First-principles data

MnPt6In in P4/mmm, tetragonal, [110]–[001] shear strain: +3.6%
functional: r²SCAN
reflectance at 589 nm: 59.87 %
refractive index at 589 nm: 3.407
extinction coefficient at 589 nm: 3.813
refractive index at 193 nm: 1.623
extinction coefficient at 193 nm: 1.742

InGaSe2 in P42/m, tetragonal
functional: r²SCAN
reflectance at 589 nm: 26.37 %
refractive index at 589 nm: 3.016
extinction coefficient at 589 nm: 0.505
refractive index at 193 nm: 1.665
extinction coefficient at 193 nm: 1.620

Nb2RuPt3Si4 in P-4m2, tetragonal, under 15 GPa
functional: r²SCAN
reflectance at 589 nm: 51.95 %
refractive index at 589 nm: 3.979
extinction coefficient at 589 nm: 2.887
refractive index at 193 nm: 2.022
extinction coefficient at 193 nm: 2.072

CsCd4Bi3 in P4/mmm, tetragonal
functional: TM
reflectance at 589 nm: 53.02 %
refractive index at 589 nm: 4.170
extinction coefficient at 589 nm: 2.963
refractive index at 193 nm: 0.531
extinction coefficient at 193 nm: 1.649

Sc5IrIn4 in P4/mmm, +0.5% biaxial strain in the (001) plane
functional: r²SCAN
reflectance at 589 nm: 51.34 %
refractive index at 589 nm: 3.226
extinction coefficient at 589 nm: 2.943
refractive index at 193 nm: 0.831
extinction coefficient at 193 nm: 2.387

Ba2CuFeO3S in P4/nmm
functional: GGA-PBEsol
reflectance at 589 nm: 23.76 %
refractive index at 589 nm: 2.844
extinction coefficient at 589 nm: 0.381
refractive index at 193 nm: 2.205
extinction coefficient at 193 nm: 1.014

MoRu5 in Cmmm, at 1.5 GPa
functional: r²SCAN
reflectance at 589 nm: 70.97 %
refractive index at 589 nm: 3.686
extinction coefficient at 589 nm: 5.369
refractive index at 193 nm: 0.751
extinction coefficient at 193 nm: 2.632

Cu2SiSe3 in Cm, monoclinic, Cm-type ordering
functional: r²SCAN
reflectance at 589 nm: 30.47 %
refractive index at 589 nm: 3.186
extinction coefficient at 589 nm: 0.897
refractive index at 193 nm: 2.191
extinction coefficient at 193 nm: 1.994